Sr2CaF6 (space group Immm) was studied in an estimate of Eu²⁺'s light (r2SCAN+U ΔSCF and a learned potential's force constants, scaled to measurement), where its estimated energy of the Eu(II) 5d → 4f emission transition equals 2.83 eV.
Within an estimate of Eu²⁺'s light (r2SCAN+U ΔSCF and a learned potential's force constants, scaled to measurement), Li2CaO2 (space group P-3m1) is found to have an estimated energy of the Eu(II) 5d → 4f emission transition of 1.75 eV.